sapphire (aluminium oxide), C<sub>O</sub>-V<sub>O</sub>, net spin 1 μB at charge -1 and 0 μB at charge -2, in a metastable form at charge -2; r²SCAN (remark: such values missed their lab check); emission width at 0 K (electron capture at charge -1): 0.68 eV; emission width at 0 K (hole capture at charge -2): 0.59 eV
A-lanthanum(III) oxide, N<sub>O</sub>, net spin 1 μB at charge 0 and 0 μB at charge -1; DD-r2SCAN (remark: the host also self-traps holes; such values missed their lab check); emission width at 0 K (hole capture at charge -1): 0.43 eV
monoclinic ZrO2 [P21/c], C on O's site, on the O site with 3 Zr neighbours at a mean 2.09 Å, net spin 2 μB at charge +2 and 1 μB at charge +1, in a metastable form at charge +2; r²SCAN (remark: one charge is never the lowest (negative U); the host also self-traps holes; such values missed their lab check); emission width at 0 K (hole capture at charge +1): 0.51 eV
zinc-blende InP [F-43m], Rh on In's site, net spin 2 μB at charge 0 and 3 μB at charge -1; HISS (remark: the spin is unsure; such values missed their lab check); emission width at 0 K (electron capture at charge 0): 0.17 eV; emission width at 0 K (hole capture at charge -1): 0.15 eV